With PBEsol on HSE06 geometries, we obtain for Sr_Hf–Cu_i in monoclinic hafnium(IV) oxide (space group P21/c, monoclinic) (charge 0, spin 1/2, about C1 symmetry, nucleus: Hf with 7 O at 2.04 to 2.29 Å, 3.77 Å from the atom with the most spin) (remark: hardly checked against measurements for such a metal; the isotropic part lacks core polarization) an isotropic component of the ¹⁷⁷Hf hyperfine tensor of 3.93 MHz and an axial part (A∥ − A_iso)/2 of the ¹⁷⁷Hf hyperfine tensor of 1.14 MHz.